DFT results

| crystal | symmetry | case | method | result |
|---|---|---|---|---|
| ZnGeAsP | I212121 | at T = 600 K | r2SCAN meta-GGA | 50% quantile of the κL-weighted phonon frequency distribution for a 100 nm grain size 66 cm⁻¹; 90% quantile of the κL-weighted phonon frequency distribution for a 100 nm grain size 141 cm⁻¹ |
| BiTlP2S6 | P21 | - | r2SCAN meta-GGA | nearest-neighbour P–S distance 1.97 Å; nearest-neighbour Bi–S distance 2.74 Å; nearest-neighbour Tl–S distance 3.23 Å |
| ordered CuGaSe1.5S0.5 | C2 | Se 3d5/2 core-level photoemission | HSE06 hybrid DFT | binding energy relative to the valence band maximum 53.42 eV |
| CoP2 | P21/c | - | HSE06+SOC | intrinsic σ/τ along the most conductive axis at 600 K 0.014 ×10¹⁸ per Ω m s; intrinsic σ/τ along the most conductive axis at 900 K 0.33 ×10¹⁸ per Ω m s; undoped electrical conductivity normalised by relaxation time τ (second principal axis, 600 K) 0.0074 ×10¹⁸ per Ω m s; undoped electrical conductivity normalised by relaxation time τ (second principal axis, 900 K) 0.20 ×10¹⁸ per Ω m s; smallest eigenvalue of the σ/τ tensor at zero doping and 600 K 0.0045 ×10¹⁸ per Ω m s; smallest eigenvalue of the σ/τ tensor at zero doping and 900 K 0.12 ×10¹⁸ per Ω m s |
| PbTl4I6 | Pbam | - | r²SCAN+rVV10 | mean vibrational wavenumber of the Tl sublattice 39 cm⁻¹; mean vibrational wavenumber of the Pb sublattice 59 cm⁻¹; mean vibrational wavenumber of the I sublattice 63 cm⁻¹ |
| AuAgSr2O4 | C2/m | conduction-band electrons | r²SCAN+SOC | maximum power factor per unit relaxation time (PF/τ) at 300 K 16 ×10¹⁰ W/(m K² s); maximum power factor per unit relaxation time (PF/τ) at 600 K 41 ×10¹⁰ W/(m K² s); maximum power factor per unit relaxation time (PF/τ) at 900 K 61 ×10¹⁰ W/(m K² s) |
| Cd2Ba3Sb4 | C2/m | conduction-band electrons | HSE06+SOC | thermopower at 900 K for a doping level of 1e+18 cm⁻³ -15 μV K⁻¹; thermopower at 900 K for a doping level of 1e+19 cm⁻³ -18 μV K⁻¹; thermopower at 900 K for a doping level of 1e+20 cm⁻³ -42 μV K⁻¹; thermopower at 900 K for a doping level of 1e+21 cm⁻³ -28 μV K⁻¹ |
| Ta2NiRuSn2 | I-42d | - | r2SCAN meta-GGA | centre of the most intense infrared absorption band 237 cm⁻¹; maximum IR mode intensity 1661 km/mol; sum of IR intensities 3068 km/mol; highest longitudinal-optic (LO) polar mode frequency 277 cm⁻¹ |
| K2Se3 | Cmc21 | - | HSE06+SOC | intrinsic S at T = 900 K (DOS scattering model) -861 μV K⁻¹ |
| ordered SnSe0.5S0.5 | Pmn21 | at T = 300 K | r²SCAN+rVV10 | median heat-carrier speed in the least thermally conductive direction 1.4 km s⁻¹; median relaxation time τ of the heat carriers in the most thermally resistive direction 20 ps |
| Ba2TeO5 | C2/c | conduction-band electrons | HSE06+SOC | thermopower at 900 K for a doping level of 1e+18 cm⁻³ -560 μV K⁻¹; thermopower at 900 K for a doping level of 1e+19 cm⁻³ -364 μV K⁻¹; thermopower at 900 K for a doping level of 1e+20 cm⁻³ -179 μV K⁻¹; thermopower at 900 K for a doping level of 1e+21 cm⁻³ -55 μV K⁻¹ |
| MoErO4Cl | C2/m | at T = 300 K | r2SCAN meta-GGA | median mean free path of heat-carrying phonons 11 nm; median speed of heat-carrying phonons 2.6 km s⁻¹; median relaxation time of heat-carrying phonons 3.5 ps |
| InZn2AgTe4 | I-42m | conduction-band electrons | HSE06+SOC | peak thermoelectric power factor per relaxation time at 600 K for a thermopower magnitude of 100 μV/K or more 3.4 ×10¹⁰ W/(m K² s); peak thermoelectric power factor per relaxation time at 900 K for a thermopower magnitude of 100 μV/K or more 8.8 ×10¹⁰ W/(m K² s) |
| PbAs2O6 | P-31m | - | r2SCAN meta-GGA | nearest-neighbour As–O distance 1.84 Å; nearest-neighbour Pb–O distance 2.55 Å |
| BaTe2F10 | C2/c | holes | HSE06+SOC | thermopower at 900 K for a doping level of 1e+18 cm⁻³ 814 μV K⁻¹; thermopower at 900 K for a doping level of 1e+19 cm⁻³ 615 μV K⁻¹; thermopower at 900 K for a doping level of 1e+20 cm⁻³ 417 μV K⁻¹; thermopower at 900 K for a doping level of 1e+21 cm⁻³ 217 μV K⁻¹ |
| CuNb2O6 | Pbcn | at 300 K | r2SCAN meta-GGA | 50% thermal conductivity accumulation frequency 71 cm⁻¹; 90% thermal conductivity accumulation frequency 219 cm⁻¹ |